DFT results

- orthorhombic FeAlO3 (Pna21): r²SCAN net magnetic moment μ 0.00 μB/atom [experiment: saturation moment per atom 0.08 μB (orthorhombic, powder, approximate, spontaneous magnetization per Fe)]
- tetragonal NbBO4 (I41/a): DD-r2SCANH with spin-orbit coupling Eg^dir − Eg (DD-r2SCANH) 0.10 eV